Simulation summary

1. 4H-SiC channel with an a-LuO1.29N0.14 dielectric: r2SCAN meta-GGA (remark: a learned potential made the glass) gate dielectric density 9.462 g/cm^3, optical dielectric constant of the insulator 3.978
2. film of HfS2(0001) [P-3m1] on Nb2O5(001) [C2/c]: r2SCAN+rVV10 with HSE06 band edges valence band offset of HfS2 with respect to Nb2O5 2.22 eV, conduction band offset of HfS2 with respect to Nb2O5 -0.04 eV
3. IrSi on Si(111), with segregated Ge: r2SCAN meta-GGA interfacial energy σ 0.86 J m-2
4. Ce2N2Se(01-11) [P-3m1] covered by ScPt3(100) [Pm-3m]: r2SCAN+rVV10 d_min (film–substrate) 2.07 Å, interfacial dipole energy 0.79 eV
5. largely disordered IrLu on amorphous HfO2 with 7 O/nm² between them: r2SCAN meta-GGA (remark: a learned potential made the glass; this method failed its lab check) metal gate effective work function 4.029 eV
6. P21/m ZrTe3(001) on Cmmm Ta5B6(010): r2SCAN+rVV10 d_min (film–substrate) 2.26 Å
7. RbHgF3(110) [Pm-3m] with a Pd2B(010) [Pnnm] overlayer: r2SCAN+rVV10 with HSE06 band edges (remark: this method failed a lab check: a barrier's change between two metals on one substrate) n-type SBH 0.25 eV, p-type SBH 1.97 eV
8. RbTbSe2(10-14) [R-3m] with a TaNi3(010) [Pmmn] overlayer: r2SCAN+rVV10 with HSE06 band edges (remark: this method failed a lab check: a barrier's change between two metals on one substrate; 4f levels left out) n-type SBH 0.65 eV, p-type SBH 1.89 eV
9. 4H-SiC channel with an a-Ga0.8Al0.2O1.5 dielectric: r2SCAN meta-GGA (remark: a learned potential made the glass) gate dielectric density 4.537 g/cm^3, optical dielectric constant of the insulator 3.220
10. Li(110) coating on Sr-terminated SrHfO3(010): r2SCAN+rVV10 with HSE06 band edges n-type SBH 1.67 eV
11. film of PbS(100) [Fm-3m] on Cu2HgSiSe4(010) [Pmn21]: r2SCAN+rVV10 with HSE06 band edges valence band offset of PbS with respect to Cu2HgSiSe4 1.15 eV
12. BN(0001) [P63/mmc] covered by Ga2O3(0001) [R-3c]: r2SCAN+rVV10 ideal work of separation (W_sep) 0.54 J m-2, d_min (film–substrate) 2.58 Å, interfacial dipole energy 1.35 eV